Computed values

compound & system & functional & remark & result \\
\hline
InGaZnO$_4$ (amorphous) & O atom (bonded to 1 In and 3 Zn; to 1 In and 2 Zn without the defect; 2.38 Å from the defect) at an O vacancy holding two H (charge 0; as two H on metals; the missing O was bonded to 1 In, 1 Ga and 1 Zn; nearest metals Ga at 1.8 Å, Zn at 2.2 Å, In at 2.3 Å, Zn at 2.8 Å and Ga at 3.6 Å) & LAK on r²SCAN geometries & such values missed their lab check; a learned potential made the glass; includes a lasting rearrangement of the glass & C_Q(¹⁷O) -3.22 MHz \\
non-crystalline SiO$_2$ with 4.1 surface OH groups per square nanometer & bis(tert-butylimido)bis(dimethylamido)molybdenum adsorbed on a full inhibitor layer of acetic acid (bound by AcOH + OH* → C2H3O2* + H2O; 3.4 per nm²), less one molecule per cell,, lateral cell area: 1.45 nm² & transition-state theory on optB88-vdW//r²SCAN+rVV10 & not checked against measurements; one patch of a glass that a learned potential made; the slab has a lower form; with estimated vibrations & Arrhenius activation energy of molecular desorption at 250 °C 1.19 eV; common logarithm of k$_{des}$ in s⁻¹ for the molecularly adsorbed species leaving intact at 150 °C 5.6; common logarithm of k$_{des}$ in s⁻¹ for the molecularly adsorbed species leaving intact at 250 °C 8.3; common logarithm of k$_{des}$ in s⁻¹ for the molecularly adsorbed species leaving intact at 350 °C 10.1 \\